Simulation summary

MoMnFeGa (F-43m), Ge substituting for Ga, 1 in 8 by DFT (LDA) => D(E) averaged from about 0.4 eV below to about 0.4 eV above E_F 0.631 states/eV per atom